Simulation summary

PBEsol predicts that YZrGe (space group I4/mmm) has a lowest optical-branch frequency at the BZ center (negative for an imaginary mode) of 97.82 cm-1.